Be<sub>8</sub>Se<sub>5</sub>O<sub>3</sub> (Cm) / TASK / strong optical absorption onset E<sub>onset</sub> at 10 μm⁻¹ 5.330 eV / optical reflectivity at a wavelength of 589 nm 14.38 % / index of refraction at 589 nm 2.222 / imaginary refractive index (589 nm) 0.000 / index of refraction at 193 nm 3.094 / imaginary refractive index (193 nm) 0.582
Ag<sub>3</sub>PSe<sub>4</sub> (Pmn2<sub>1</sub>), phosphorus-site beryllium, substituted fraction x = 1/4 / HSE06 / calculated largest gap near E<sub>F</sub> 1.269 eV / calculated HOMO-LUMO gap 0.000 eV
CaCdGe (P4/nmm) / LAK / calculated bandgap 0.00 eV
RuRh<sub>2</sub>Pt intermetallic (I4/mmm), (100) face, d<sub>slab</sub> = 3.8 Å / r2SCAN / near-Fermi-level density of states (DOS, window half-width ≈ 0.2 eV) 1.786 states/eV per atom
1T-niobium diselenide, niobium-site scandium, x_Sc = 11.1% / r2SCAN+D3(BJ) / a-axis lattice constant 3.524 angstrom / c lattice constant 6.207 angstrom / avg. dopant–NN distance (6 neighbors) 2.641 angstrom / relative change in mean atomic volume 1.711 %
GeSi<sub>5</sub>C<sub>2</sub> (P3m1), (11-20) face, d<sub>slab</sub> = 6.7 Å / HSEsol (remark: doubtful: this k-mesh is coarse for a metal) / ionization potential 4.96 eV
Sc2Sn3Bi (I41/amd), Ge substituting for Sn (next to 2 Bi, 6 Sc and 4 Sn), 1 in 12 / HSE06 / substitution energy 0.10 eV
ScZrS (P4/nmm) / HSE06 / near-Fermi-level density of states (DOS, window half-width ≈ 0.2 eV) 0.490 states/eV per atom
yttrium rhodium cobalt carbide (Y<sub>2</sub>RhCoC) (P4/mmm), neutral rhodium on the cobalt site, 30-site supercell, all Δμ = 0 relative to the elemental phases / r2SCAN / energy of formation -0.38 eV
PbHfO3 (P21/m), (010) surface, 5.1 Å film / r2SCAN / surface energy σ 0.99 J/m^2
SnGe12Si (R3m), neutral Ge vacancy (site 9 of 12), 42-atom cell, from the pure elements / r2SCAN (remark: doubtful) / energy of formation 2.84 eV
CrFe<sub>4</sub>Ir<sub>4</sub> intermetallic (I4/mmm) / PBEsol (remark: doubtful: two programs disagree under PBEsol) / net magnetic moment μ 0.67 Bohr magnetons per atom
Mg<sub>2</sub>Pb<sub>5</sub>S<sub>4</sub>Se<sub>3</sub> (R3m), neutral sulfur vacancy (site 3 of 4), 42-site supercell, all Δμ = 0 relative to the elemental phases / r2SCAN / energy of formation 2.32 eV
alpha-magnesium sesquicarbide, (001) face, d<sub>slab</sub> = 5.6 Å / HSE06 / surface energy σ 1.10 J/m^2
cesium rubidium lithium antimonide (CsRbLiSb) (P2<sub>1</sub>/m) / rMGGAC (remark: doubtful) / directionally averaged hole effective mass (harmonic mean) 2.749 m₀
IrTe5 (C2/m), (010) surface, 8.1 Å film / MS1 (remark: doubtful: it includes the strain energy of another functional's geometry) / surface energy σ 0.61 J/m^2
Cd<sub>2</sub>GeSe<sub>4</sub> (I-4), neutral cadmium on the germanium site, 35 atoms/cell / PBEsol (remark: doubtful: the moment doesn't fit the electron count, so bands are partly filled on this k-mesh) / total magnetic moment per cell 0.525 μ_B / largest atomic spin magnetic moment 0.050 μ_B
In<sub>6</sub>Ga<sub>2</sub>As<sub>7</sub>Sb (Cm), indium-site magnesium (site 2 of 6), substituted fraction x = 1/18 / r2SCAN / substitution energy -0.04 eV
copper(II) tantalate (CuTa<sub>2</sub>O<sub>6</sub>) (Imm2), (100) face, d<sub>slab</sub> = 5.7 Å / HSE06 / largest atomic spin magnetic moment 0.734 μ_B
HfPt7 (I4/mmm), (100) surface, 9.9 Å film / PBEsol / E<sub>vac</sub> − E<sub>F</sub> 5.25 eV
Ca<sub>3</sub>Pd<sub>7</sub>Ag<sub>2</sub> intermetallic (C2/m), neutral palladium vacancy (7-fold site), 36-site supercell, all Δμ = 0 relative to the elemental phases / rev-vdW-DF2 (remark: doubtful: it includes the strain energy of another functional's geometry) / energy of formation 1.40 eV
Cd4SeTe2S (Pm) / r2SCAN / bulk modulus 46 GPa
PdTeI<sub>2</sub>, iodine-site sulfur (2-fold site) in a sheet, x_S = 6.25% / TASK (remark: doubtful) / E<sub>vac</sub> − E<sub>F</sub> 6.09 eV
chromium nickel boride (Cr<sub>2</sub>NiB<sub>2</sub>) (P4/mbm), neutral chromium on the nickel site, 40 atoms/cell / r2SCAN / near-Fermi-level density of states (DOS, window half-width ≈ 0.4 eV) 0.666 states/eV per atom
lithium yttrium copper phosphide (LiYCu<sub>2</sub>P<sub>2</sub>) (P-3m1), (10-10) face, d<sub>slab</sub> = 3.4 Å / PBEsol / E<sub>vac</sub> − E<sub>F</sub> 4.28 eV
ThSe<sub>2</sub>Cl<sub>2</sub> (C2/m) / r2SCAN+D3(BJ) (remark: doubtful) / directionally averaged hole effective mass (harmonic mean) 1.204 m₀
YTaN<sub>2</sub>O (Pmc2<sub>1</sub>), (010) face, d<sub>slab</sub> = 10.9 Å / HSE06 / ionization potential 5.56 eV
CdTiTeO<sub>6</sub> (P312), neutral native oxygen interstitial, 27-site supercell, all Δμ = 0 relative to the elemental phases / SevenNet-l3i5 (machine-learned potential) / energy of formation 1.81 eV
CdHg2ZnS4 (P3m1), (11-20) surface, 6.1 Å film / r2SCAN+rVV10 / E<sub>vac</sub> − E<sub>CBM</sub> 4.27 eV
rubidium sodium mercury bromide (RbNaHg<sub>2</sub>Br<sub>6</sub>) (R-3), (11-20) face, d<sub>slab</sub> = 14.2 Å / HSE12s+SOC (remark: doubtful: the cells may differ in a second way, such as a distortion that only some of them made, so their differences needn't come from the stated change) / E<sub>vac</sub> − E<sub>CBM</sub> 4.01 eV
Ge<sub>3</sub>O<sub>4</sub> (Pbam), (010) face, d<sub>slab</sub> = 16.7 Å / PBEsol / calculated bandgap 1.74 eV
barium gallium aluminum germanide (Ba<sub>2</sub>Ga<sub>3</sub>Al<sub>4</sub>Ge) (P-4m2), neutral gallium on the aluminum site (site 3 of 3), 40 atoms/cell / r2SCAN / near-Fermi-level density of states (DOS, window half-width ≈ 0.4 eV) 0.242 states/eV per atom